r2SCAN+rVV10 run on RbTaCl6 (R-3, no. 148) finished: density = 3.71 g/cm³, energy above competing phases = 8 meV/atom, cohesive energy = 4.02 eV/atom
the study of adsorption in HSE06+D4 (starting from r2SCAN's structures) run on (001)-oriented InZr2Te4 surface (P2/m, no. 10) finished: adsorption energy of CO by HSE06+D4 = -0.04 eV
DFT-HSE06 run on Na2CdGeS4 (Pmn21) finished: calculated least direct gap = 2.89 eV, calculated band gap with spin-orbit coupling = 2.89 eV, density = 2.93 g/cm³, energy above competing phases = 19 meV/atom
HSE06+D3 run on Bi2GeS4 (R-3m), neutral S vacancy, S-rich finished: formation energy = 1.66 eV